Computed values

We ran r²SCAN on Se substituting for I (3-fold site) in RbBeI3 (C2/m) (1 in 18) and found that its ΔE_sub is 1.33 eV.
When aluminum orthoniobate (AlNbO4) (P2/c) is calculated with r²SCAN, the E_f is -3.08 eV/atom.
We ran HSE06 on the (001) surface of orthorhombic YFeO3 (Pnma) (5.1 Å film) (remark: doubtful: it includes the strain energy of another functional's geometry) and found that its E_surf is 0.91 J/m^2.
We ran HSE06 on the (100) surface of Au5Ag4 (I4/mmm) (17.3 Å film) (remark: doubtful: it includes the strain energy of another functional's geometry) and found that its E_surf is 1.03 J/m^2.